crystal, symmetry, case, theory, remark, result
β-Si₃N₄, -, "P replacing Si, charge -3, P relaxed off the site, like an interstitial beside a vacancy, no free-carrier scattering, 1e20 defects/cm³, averaged over directions", r²SCAN + T-matrix and Boltzmann transport, this method missed its lab check on dopants that give free carriers; the defect's scattering is probably a little low; may not be converged in the phonon mesh; this method makes the pure crystal's conductivity far too high, extra thermal resistivity at T = 300 K 7.0 m K/kW
CH₃NCH₂ adsorbed on silicon-terminated RhSi(011) with the MnP structure (lattice axes b < a < c) and a precoverage of 12.6 Si per nm², -, 1.58 nm² cell, RPBE//rev-vdW-DF2, the same calculation in rev-vdW-DF2 missed its lab check on clean surfaces; the surface itself rearranges; the search may have missed a lower arrangement of the layer, adsorption energy E_ads (negative = bound) -0.89 eV; ΔΔE_ads vs. clean surface (positive = weaker binding) -0.14 eV
reaction Hf(N(CH3)2)3(NH3)(Cp)* → Hf(N(CH3)2)3(NH2)(Cp)* + H* on Hf/N-terminated HfN(100), -, -, harmonic transition-state theory on rev-vdW-DF2, this method missed its lab check on barriers; a much lower path may exist, "log10(kf/s⁻¹) at 200 °C -3.4; log10(kf/s⁻¹) at 300 °C -0.7; log10(kf/s⁻¹) at 400 °C 1.2; log10(k_rev/s⁻¹) at 300 °C, per site at unit coverages -15.0"
Si₂N₂O, -, "PKA on the O sublattice, sinoite structure, axes c < b < a, bonded to 2 Si, 200-atom cell at 0 K, kicked about 3° off [100], 18° from pointing at a bonded neighbour, on a line that passes 0.5 Å from the Si atom 1.6 Å ahead, one trajectory after a recoil of 35.7 eV", HSE06 on r²SCAN geometries, not checked against measurements, maximum potential energy along the trajectory relative to the perfect crystal 28.08 eV
clean (110) facet of RuO₂, -, "ordered monolayer of the thiol C12H26S (R-SH → RS* + H*, R = dodecyl, H* on a surface anion)", optB88-vdW on rev-vdW-DF2 geometries, "not checked against measurements; r2SCAN+rVV10's magnetism here may be an artefact; a small difference, which magnifies errors; at one density or more, without spin, though the layer may be magnetic", "incremental reaction energy per added molecule (2.55 → 3.40 nm⁻², negative if exothermic) -2.6 eV"
monoclinic HfO₂, "P2₁/c, #14", "Li–Mg defect pair (Liᵢ–Mg_Hf), charge 0, spin 1/2, about C1 symmetry, nucleus: Hf with 7 O at 2.08 to 2.25 Å, 2.25 Å from the atom with the most spin", PBEsol on HSE06 geometries, this charge is never the stable one; the isotropic part lacks core polarization, isotropic hyperfine coupling constant of ¹⁷⁷Hf -10.7 MHz; dipolar ¹⁷⁷Hf hyperfine coupling constant T (A∥ = a_iso + 2T) -0.40 MHz
wurtzite BeO, "P6₃mc, #186", "vacancy-mediated In diffusion on the Be sublattice, path: the lowest for long-range travel within one plane, charge -1", r²SCAN, a rival form or path lies close; not checked against measurements, "lowest principal value of the elastic dipole difference, saddle point minus orientation-averaged ground state (positive = expansive) -2.7 eV; ΔP2 (ΔP1 ≤ ΔP2 ≤ ΔP3), principal values of the saddle-point elastic dipole minus the orientation-averaged ground-state dipole, positive = expansive 2.3 eV; highest principal value of the activation elastic dipole tensor (saddle point minus orientation-averaged ground state, positive for expansion) 12.7 eV"
the reaction cyclo[CH(O)CHCH2CH2CHCH]* → cyclo[CH(O)CHCHCH2CHCH]* + H* on Rh(100), -, -, harmonic transition-state theory on r²SCAN+rVV10//rev-vdW-DF2, the same calculation in rev-vdW-DF2 missed its lab check on barriers, "log10(kf/s⁻¹) at 200 °C 11.2; log10(kf/s⁻¹) at 300 °C 11.4; log10(kf/s⁻¹) at 400 °C 11.6; log10(k_rev/s⁻¹) at 300 °C, per site at unit coverages 5.1"
cubic BN, -, "B on the N site, charge 0, spin 1, about Cs symmetry, nucleus: B with 4 N at 1.56 to 1.57 Å, 3.97 Å from the atom with the most spin, mean of 4 alike", PBEsol on HSE06 geometries, the ground state is unsure, ¹¹B isotropic HFCC 4.46 MHz; A_dip(¹¹B) (A∥ = A_iso + 2A_dip) 1.12 MHz; nuclear quadrupole coupling constant of ¹¹B 0.14 MHz; local spin population from Voronoi analysis 0.015 electrons
rutile-type TiO₂ with 2 substitutional Al on the Ti sublattice and 1 vacancy on the O sublattice per 8-formula-unit cell, -, "lowest arrangement found, (110) film strained 50% of the way to the lattice of MoO2, space group Cm", LDA, not checked against measurements; the film keeps a shear from its dopants' order, "in-plane strain εa imposed through the basal lattice constant (tensile > 0) 3.45 %; c-parameter misfit strain imposed on the film plane (+ tensile, − compressive) -2.89 %"
"metal-insulator-metal stack (amorphous Al₂O₃, TiN(001) electrodes)", -, added O atom (bonded to 2 Al at 1.86 to 1.91 Å and 1 Ti at 1.97 Å; 1.9 Å into the amorphous Al2O3 from the electrode's outer plane) at interstitial O (1.9 Å into the amorphous Al2O3 from the electrode's outer plane) in a stack, r²SCAN, "one small model of the interface; the stack has a lower, rebuilt form; includes a wider rearrangement of the stack", ground-state Bader charge of O -1.56 e; occupancy gain of the atom carrying the core hole (states within about ±1 eV of EF) -0.01
H-decorated N_O defect in the near-interface region of a-Al₂O₃ on bixbyite In₂O₃(001), -, 7.2 Å into the bixbyite In2O3 from interface 1, TASK, one site in one model; one charge is only metastable; the passivant doesn't stay bonded at the defect; a nearby site is lower; a lower state of another sort isn't counted; includes a wider rearrangement of the stack; an unsure charge correction; its depth differs with its charge; the same calculation in HSE06 missed its lab check, charge-transition level (+6/+5) above the valence band edge of bixbyite In₂O₃ -0.08 eV